DFT results

compound	space group	case	method	remark	surface energy [J/m²]
CaIrSi3	I4mm	(103) surface	r2SCAN	-	1.34
ScIrIn₅	P4/mmm, No. 123	(112) slab	r2SCAN	-	0.76
ZrSn₂F₈	P1̄, No. 2	(111̄) slab	r²SCAN+rVV10	-	0.26
ScHf₃S₆	C2/m, No. 12	(001) slab	PBEsol	-	0.60
LiIn₅O₈	F4̄3m, No. 216	(310) slab	r²SCAN+rVV10	-	1.29
TiRhCu2	P4mm	(001) surface	r²SCAN+rVV10	-	2.08
CaBe₈Cd₇Sn₁₆P₃₂	P4̄, No. 81	(112) slab	r2SCAN	may be polar	0.83
ZrN	P6₃/mmc, No. 194	(202̄1) slab	PBEsol	-	2.27